With r2SCAN meta-GGA, we obtain for an In atom (bonded to 5 O; to 6 O without the defect; 2.36 Å from the defect) at an O vacancy (charge 0; the missing O was bonded to 2 In and 1 Ga; nearest metals Ga at 1.6 Å, In at 1.8 Å, In at 2.4 Å, Ga at 3.3 Å and Zn at 3.4 Å) in amorphous InGaZnO4 generated with a cooling rate of 3 K/ps (remark: such values missed their lab check, which had only other elements; a learned potential made the glass) a C_Q (e²qQ/h) of ¹¹⁵In of -336 MHz and an asymmetry parameter η of the electric field gradient tensor of 0.86.
With r2SCAN meta-GGA, we obtain for an In atom (bonded to 5 O; to 6 O without the defect; 2.63 Å from the defect) at an O vacancy (charge +2; the missing O was bonded to 3 In and 1 Zn; nearest metals In at 2.5 Å, In at 2.5 Å, In at 2.6 Å, Zn at 2.7 Å and In at 3.3 Å) in amorphous In-Ga-Zn-O (In:Ga:Zn = 10:1:1) (remark: such values missed their lab check, which had only other elements; a learned potential made the glass) a C_Q (e²qQ/h) of ¹¹⁵In of 265 MHz and an asymmetry parameter η of the electric field gradient tensor of 0.48.
Calculations on an In atom (bonded to 6 O; 3.74 Å from the defect) at interstitial H (charge -1; as a hydroxyl; nearest metals In at 2.6 Å, In at 2.6 Å, In at 2.6 Å, In at 2.8 Å and In at 3.1 Å) in amorphous In-Ga-O with In:Ga = 3:1 with LAK on r²SCAN geometries (remark: such values missed their lab check, which had only other elements; a learned potential made the glass; it may ionize in a larger cell; metals trap two of the electrons, and in HSE06 such forms are almost never as stable as charge +1; includes a lasting rearrangement of the glass) yield a C_Q (e²qQ/h) of ¹¹⁵In of 200 MHz.
Calculations on an In atom (bonded to 6 O at 2.12 to 2.32 Å) in amorphous In2O3 (defect-free, quenched sample 3) with HSE06 on r²SCAN geometries (remark: such values missed their lab check, which had only other elements; a learned potential made the glass; the sign means little, as η is near 1) yield a C_Q (e²qQ/h) of ¹¹⁵In of -154 MHz.
Calculations on an In atom (bonded to 5 O; 2.94 Å from the defect) at an O vacancy holding one H (charge +1; as H on metal; the missing O was bonded to 2 In and 2 Zn; nearest metals Zn at 1.9 Å, In at 2.1 Å, In at 2.9 Å, Zn at 3.1 Å and Ga at 3.1 Å) in amorphous In-Ga-Zn-O (In:Ga:Zn = 3:1:2) with LAK on r²SCAN geometries (remark: such values missed their lab check, which had only other elements; a learned potential made the glass) yield a C_Q (e²qQ/h) of ¹¹⁵In of 249 MHz.
Calculations on an In atom (bonded to 6 O; 3.46 Å from the defect) at interstitial H (charge -1; as H on metal; nearest metals Zn at 1.7 Å, In at 1.9 Å, Zn at 2.7 Å, Ga at 2.9 Å and Zn at 3.4 Å) in amorphous In-Ga-Zn oxide (In:Ga:Zn = 1:1:2) with r2SCAN meta-GGA (remark: such values missed their lab check, which had only other elements; a learned potential made the glass; usually not the lowest form at this charge; includes a lasting rearrangement of the glass) yield a C_Q (e²qQ/h) of ¹¹⁵In of 242 MHz and an asymmetry parameter η of the electric field gradient tensor of 0.13.
Calculations on an In atom (bonded to 5 O; 3.85 Å from the defect) at an O vacancy holding one H (charge +1; as H on metal; the missing O was bonded to 3 In and 1 Zn; nearest metals In at 2.0 Å, In at 2.4 Å, In at 2.5 Å, Zn at 2.9 Å and In at 3.4 Å) in amorphous In-Ga-Zn-O (In:Ga:Zn = 5:1:3) with LAK on r²SCAN geometries (remark: such values missed their lab check, which had only other elements; a learned potential made the glass; the structure isn't a minimum in HSE06) yield a C_Q (e²qQ/h) of ¹¹⁵In of 251 MHz.
With LAK on r²SCAN geometries, we obtain for an In atom (bonded to 5 O at 2.07 to 2.29 Å) in amorphous In-Ga-Zn oxide (In:Ga:Zn = 2:1:1) (defect-free, quenched sample 5) (remark: such values missed their lab check, which had only other elements; a learned potential made the glass) a C_Q (e²qQ/h) of ¹¹⁵In of -213 MHz.
Calculations on an In atom (bonded to 5 O; 3.10 Å from the defect) at interstitial H (charge +1; as a hydroxyl; nearest metals Ga at 2.5 Å, In at 2.7 Å, Ga at 2.8 Å, In at 3.1 Å and Ga at 3.2 Å) in amorphous In-Ga-Zn-O (In:Ga:Zn = 1:4:1) with r2SCAN meta-GGA (remark: such values missed their lab check, which had only other elements; a learned potential made the glass) yield a C_Q (e²qQ/h) of ¹¹⁵In of -203 MHz and an asymmetry parameter η of the electric field gradient tensor of 0.51.
Calculations on an In atom (bonded to 4 O at 2.01 to 2.10 Å) in amorphous In-Ga-Zn oxide (In:Ga:Zn = 2:2:1) (defect-free, quenched sample 2) with LAK on r²SCAN geometries (remark: such values missed their lab check, which had only other elements; a learned potential made the glass) yield a C_Q (e²qQ/h) of ¹¹⁵In of 239 MHz.
With LAK on r²SCAN geometries, we obtain for an In atom (bonded to 6 O; 3.58 Å from the defect) at an O vacancy (charge 0; the missing O was bonded to 3 In; nearest metals In at 1.8 Å, In at 1.9 Å, In at 2.7 Å, Zn at 3.0 Å and Zn at 3.3 Å) in amorphous In-Zn-O with In:Zn = 1:1 (remark: such values missed their lab check, which had only other elements; a learned potential made the glass) a C_Q (e²qQ/h) of ¹¹⁵In of -174 MHz.
With HSE06 on r²SCAN geometries, we obtain for an In atom (bonded to 5 O; 3.06 Å from the defect) at an O vacancy (charge 0; the missing O was bonded to 3 In and 1 Zn; nearest metals In at 1.8 Å, Zn at 1.8 Å, In at 2.5 Å, In at 3.1 Å and Zn at 3.6 Å) in amorphous In-Ga-Zn oxide (In:Ga:Zn = 4:2:3) (remark: such values missed their lab check, which had only other elements; a learned potential made the glass; the sign means little, as η is near 1) a C_Q (e²qQ/h) of ¹¹⁵In of 253 MHz.
Calculations on an In atom (with a share of the trapped electrons; neighbours O at 2.13, 2.25, 2.26 and 2.40 Å; nearest metal In at 2.89 Å; 1.94 Å from the defect) at an O vacancy holding one H (charge -1; as H on metal; the missing O was bonded to 3 In; nearest metals In at 1.9 Å, In at 2.0 Å, In at 2.4 Å, In at 2.7 Å and Zn at 4.0 Å) in amorphous In-Zn-O with In:Zn = 5:1 with LAK on r²SCAN geometries (remark: such values missed their lab check, which had only other elements; a learned potential made the glass; the structure isn't a minimum in HSE06; it may ionize in a larger cell; metals trap two of the electrons, and in HSE06 such forms are almost never as stable as charge +1) yield a C_Q (e²qQ/h) of ¹¹⁵In of -234 MHz and an asymmetry parameter η of the electric field gradient tensor of 0.73.